Computed values

Q: What does HSE06-D3//r2SCAN+rVV10 give for Sn(NMe2)4 adsorbed on chlorinated monoclinic HfO2(-111), with 2.3 terminal Cl and 6.9 bridging Cl per nm² (not dissociated, surface concentration 0.76E14 cm-2) (remark: not checked against measurements)?
A: The binding energy to the surface (negative if bound) is -0.87 eV.